DFT results

| Crystal | Symmetry | System | Method | Remark | Result |
|---|---|---|---|---|---|
| Al₃As₂Sb | #119 | -4.5% biaxial strain parallel to (001), zero out-of-plane strain | DFT-r2SCAN | - | average nearest-neighbor distance 2.433 Å; minimum first-shell distance around Al 2.409 Å; longest Al bond length in the first coordination shell 2.555 Å |
| WPt2 | I4/mmm | on the lattice of TaPt2 | DFT-r2SCAN | - | average nearest-neighbor distance 2.770 Å; average of the 10 shortest interatomic distances from the W site 2.782 Å |
| beta-PbO2 | P42/mnm | +2.4% biaxial strain in the (100) plane, other dimensions held | DFT-PBEsol | - | average nearest-neighbor distance 2.209 Å; minimum first-shell distance around O 2.209 Å; longest O bond length in the first coordination shell 2.220 Å |
| AgRbBr₂ | #129 | at the lattice parameters of CsAgBr₂ | DFT-r2SCAN | - | average nearest-neighbor distance 2.920 Å; average of the 14 shortest interatomic distances from the Rb site 4.003 Å |
| Al₅ScN₆ | #156 | +3% biaxial strain parallel to (0001), zero out-of-plane strain | DFT-r2SCAN | - | average nearest-neighbor distance 1.930 Å; minimum first-shell distance around Al 1.903 Å; longest Al bond length in the first coordination shell 1.963 Å |
| InCuGe | #216 | at the lattice parameters of LiInGe | DFT-r2SCAN | - | average nearest-neighbor distance 2.733 Å; average of the 4 shortest interatomic distances from the Cu site 2.733 Å |
| chalcopyrite MgGeP₂ | - | under +1.5% shear between [100] and [001] | DFT-HSE06 | - | average nearest-neighbor distance 2.380 Å; minimum first-shell distance around Ge 2.326 Å; longest Ge bond length in the first coordination shell 2.336 Å |
| Mg2Cd3Se5 | R-3m | on the lattice of Mg2Cd3S5 | DFT-r2SCAN | - | average nearest-neighbor distance 2.663 Å; average of the 6 shortest interatomic distances from the Se site 2.682 Å |
| RbGeSbBr₆ | #149 | +2% strain along the [0001] axis, no transverse cell relaxation | DFT-r2SCAN | - | average nearest-neighbor distance 2.897 Å; minimum first-shell distance around Ge 2.824 Å; longest Ge bond length in the first coordination shell 2.824 Å |
| orthorhombic perovskite ZrSrO₃ | #62 | under +4.5% shear between [010] and [100] | DFT-r2SCAN | - | average nearest-neighbor distance 2.181 Å; minimum first-shell distance around Sr 2.519 Å; longest Sr bond length in the first coordination shell 2.967 Å |
| AcAgPH | #129 | under +3.6% shear between [100] and [001] | DFT-r2SCAN | - | average nearest-neighbor distance 2.613 Å; minimum first-shell distance around H 2.562 Å; longest H bond length in the first coordination shell 2.621 Å |
| Co7Al | Fm-3m | +1.5% uniaxial strain along [001], other dimensions held | DFT-r2SCAN | - | average nearest-neighbor distance 2.505 Å; minimum first-shell distance around Al 2.505 Å; longest Al bond length in the first coordination shell 2.524 Å |
| Ga₃PAsSb | #156 | at the lattice parameters of In₃PAsSb | DFT-r2SCAN | - | average nearest-neighbor distance 2.609 Å; average of the 4 shortest interatomic distances from the Ga site 2.684 Å |
| BaSO₃ | #11 | at the lattice parameters of BaSeO₃ | DFT-r2SCAN | - | average nearest-neighbor distance 1.794 Å; average of the 3 shortest interatomic distances from the S site 1.538 Å |
| GaLiC | #216 | at the lattice parameters of LiAlC | DFT-r2SCAN | - | average nearest-neighbor distance 2.120 Å; average of the 4 shortest interatomic distances from the Ga site 2.120 Å |
| Mn₂ZrO₆ | #162 | at the lattice parameters of TiMn₂O₆ | DFT-r2SCAN | - | average nearest-neighbor distance 1.866 Å; average of the 6 shortest interatomic distances from the Zr site 2.049 Å |
| CrV₃ | #123 | at the lattice parameters of Ta₃Cr | DFT-r2SCAN | doubtful | average nearest-neighbor distance 2.765 Å; average first-shell bond length around the V site 2.941 Å |
| Cu₃Si₂ | #166 | under +1.12% shear between [0001] and [1-100] | DFT-r2SCAN | - | average nearest-neighbor distance 2.462 Å; minimum first-shell distance around Cu 2.451 Å; longest Cu bond length in the first coordination shell 2.681 Å |
| Ga₅As₄Sb | #160 | at the lattice parameters of In₅As₄Sb | DFT-r2SCAN | - | average nearest-neighbor distance 2.644 Å; average of the 4 shortest interatomic distances from the Ga site 2.686 Å |
| SnAgCu | #129 | at the lattice parameters of CuInSn | DFT-r2SCAN | - | average nearest-neighbor distance 2.749 Å; average of the 4 shortest interatomic distances from the Ag site 2.765 Å |
| Ba₂GeSe₄ | #40 | -2.4% biaxial strain parallel to (001), zero out-of-plane strain | DFT-r2SCAN | - | average nearest-neighbor distance 2.580 Å; minimum first-shell distance around Ba 3.116 Å; longest Ba bond length in the first coordination shell 3.860 Å |
| ScLaO₃ | #187 | at the lattice parameters of LaYO₃ | DFT-r2SCAN | - | average nearest-neighbor distance 2.309 Å; average of the 6 shortest interatomic distances from the Sc site 2.265 Å |
| LaAgCdSb2 | P3m1 | +4.5% shear strain between [11-20] and [1-100] | DFT-HSE06 | - | average nearest-neighbor distance 2.917 Å; minimum first-shell distance around La 3.200 Å; longest La bond length in the first coordination shell 4.071 Å |
| AgZr₃ | #223 | at the lattice parameters of Zr₃Zn | DFT-r2SCAN | - | average nearest-neighbor distance 2.824 Å; average of the 12 shortest interatomic distances from the Ag site 3.067 Å |